Simulation summary

[ωB97M-V//ωB97X-D3(BJ)] ReHCl4···SiH3SiH2Cl product complex formed by gas-phase ligand exchange between ReCl5 and Si2H6, total spin 1 (remark: not checked against measurements; strong spin-orbit coupling is left out): enthalpy at 298 K relative to the separated reactants = -66.9 kJ/mol
[ωB97M-V//ωB97X-D3(BJ)] entrance-channel complex of the gas-phase InCl3 + AlH(CH3)2 → InHCl2 + Al(CH3)2Cl exchange reaction, S = 0 (remark: not checked against measurements): enthalpy at 298 K relative to the separated reactants = -104.0 kJ/mol
[PW6B95-D3(BJ)//ωB97X-D3(BJ)] reactant complex of the gas-phase abstraction Ru(cymene)(tmm) + OH → Ru(cyclo[C(C(CH3)2)CHCHC(CH3)CHCH])(tmm) + H2O, doublet; cymene: p-cymene, tmm: trimethylenemethane (remark: not checked against measurements): enthalpy at 298 K relative to the separated reactants = -137.8 kJ/mol
[PW6B95-D3(BJ)//ωB97X-D3(BJ)] an intermediate of the gas-phase ligand exchange Ni(CH2CHCH2)Cp + Al(CH3)3 → Ni(CH2CHCH2)(CH3) + Al(CH3)2Cp, singlet, with both the old and the new bonds (remark: not checked against measurements): enthalpy at 298 K relative to the separated reactants = -17.4 kJ/mol
[r2SCAN-D4//ωB97X-D3(BJ)] the product complex of the gas-phase ligand exchange WF6 + AlH3 → WHF5 + AlH2F, singlet (remark: not checked against measurements): enthalpy at 298 K relative to the separated reactants = -168.0 kJ/mol
[ωB97M-V//ωB97X-D3(BJ)] intermediate of the gas-phase abstraction RhCl3 + CH3 → RhCl2 + CH3Cl, doublet, with both the old and the new bonds (remark: not checked against measurements; a ground state's spin is unsure): enthalpy at 298 K relative to the separated reactants = -209.0 kJ/mol
[r2SCAN-D4//ωB97X-D3(BJ)] product complex of the gas-phase ligand exchange MoH2Cp2 + BCl3 → MoHCp2Cl + BHCl2, S = 0 (remark: not checked against measurements): enthalpy at 298 K relative to the separated reactants = -39.9 kJ/mol
[PBE0-D3(BJ)//ωB97X-D3(BJ)] reactant complex of the gas-phase oxidative addition Mo(CH2CHCH2)Cp(CO) + CH3CH2I → Mo(CH2CHCH2)(C2H5)CpI(CO), S = 0 (remark: not checked against measurements): enthalpy at 298 K relative to the separated reactants = -104.3 kJ/mol